[hybrid DFT (HSE06)] Al₂Ga₃BAs₆ (P1, No. 1), Zn_Al (site 1 of 2), 1-in-4 replacement: substitution energy = 1.37 eV